Simulation summary

formula & symmetry & method & highest Γ-point phonon frequency without LO–TO splitting (HSE06) [cm^-1] & IR intensity of the strongest mode (HSE06) [km/mol per formula unit] & total IR intensity per unit volume (HSE06) [km/mol per Å³] & relative contribution of the most intense peak to the total infrared intensity at the HSE06 level [%] \\
\hline
BaMgZnP2 & P3m1 & DFT-HSE06 & 331 & 884 & 21.85 & 34 \\